Calculated properties

Within DFT-HSE06, monoclinic Y2CuAgSe4 (yttrium copper silver selenide) [Pm] is found to have a calculated band gap of 2.3 eV.